Simulation summary

We ran HSE06 on r2SCAN+rVV10 geometries on an unsupported 6-cation-layer (101) slab cleaved from ferroelectric o-HfO2 (Pca21) (bulk P ∥ c, clean slab) (remark: not checked against measurements; it may have no barrier to the lower form; only metastable; the k-mesh can miss a band edge) and found that its χ (bulk CBM, P⁺ surface) is 0.27 eV and its electron affinity E_vac − E_C (bulk E_C, surface with negative bound polarization charge) is 2.48 eV. We ran HSE06 on r2SCAN+rVV10 geometries on an unsupported 8-cation-layer (101) slab cleaved from ferroelectric o-Hf0.5Zr0.5O2 (Pca21) (polar axis c, Hf and Zr in alternate planes, in-plane lattice relaxed, with areas as cut, with 1 × (OH⁻ added on the positive face and H⁺ added on the negative face) per 37 Å² cell) (remark: not checked against measurements; sensitive to the arrangement of H; the k-mesh can miss a band edge) and found that its χ (bulk CBM, P⁺ surface) is 1.28 eV and its electron affinity E_vac − E_C (bulk E_C, surface with negative bound polarization charge) is 1.27 eV. We ran one-shot HSE06 on r2SCAN+rVV10 orbitals and geometries on a free-standing ZrO2 slab (parent phase: monoclinic P21/c, orientation: (001), cation layers: 6) (with 2 NH in place of 2 O per face in a 27 Å² surface unit cell) (remark: not checked against measurements; sensitive to the arrangement of H; the k-mesh can miss a band edge) and found that its E_vac − E_CBM(bulk) averaged over both faces is 1.32 eV. When a free-standing rutile (P42/mnm) SnO2(100) slab with 3 cation layers (bare surfaces) is calculated with r2SCAN+rVV10 (remark: not checked against measurements; the k-mesh can miss a band edge), the E_vac − E_CBM(bulk) averaged over both faces is 6.50 eV. When a cubic MgO (210) slab model (rock salt, Fm-3m, 11 cation layers, no substrate) (bare surfaces) is calculated with HSE06 on r2SCAN+rVV10 geometries (remark: not checked against measurements; the k-mesh can miss a band edge), the E_vac − E_CBM(bulk) averaged over both faces is -0.37 eV. We ran one-shot HSE06 on r2SCAN+rVV10 orbitals and geometries on a free-standing rutile (P42/mnm) TiO2(101) slab with 6 cation layers (bare surfaces) (remark: not checked against measurements; one-shot gaps come out too wide in this compound; the k-mesh can miss a band edge) and found that its E_vac − E_CBM(bulk) averaged over both faces is 3.77 eV. We ran HSE06 on r2SCAN+rVV10 geometries on a (0001)-cut slab of B4 (wurtzite, P63mc) GaN with 2 cationic layers and vacuum on both sides (2×2 surface unit cell (35 Å²) with 3 each of OH⁻ and H⁺ adsorbed on the positive and negative sides, respectively) (remark: not checked against measurements; sensitive to the arrangement of H; the k-mesh can miss a band edge) and found that its χ (bulk CBM, P⁺ surface) is 4.19 eV and its electron affinity E_vac − E_C (bulk E_C, surface with negative bound polarization charge) is 1.76 eV.